{"formula": "Hf4GeC2S", "sg": "P-6m2", "xc": "r²SCAN", "bulk modulus [GPa]": 171}